1. SiO$_{2}$ (amorphous, Si-CH$_{3}$ coverage 4.1 nm⁻²), surface C atom (bonded to 3 H, and to Cl of the adsorbate; 0.9 Å below the adsorbate-free surface's top heavy atom) beside reacted Cl2 (split into CH3Cl (with CH3 from the slab, with no bond to the surface) and Cl (on Si)), adsorption density 0.69 nm⁻²: PBEsol ΔSCF on r2SCAN+rVV10 geometries (remark: its lab check passed, but had no case like this; one small patch, and a learned potential made the glass; other products may be lower) C 1s XPS binding energy referred to the vacuum level of the surface before adsorption and calibrated to a single measured peak 291.08 eV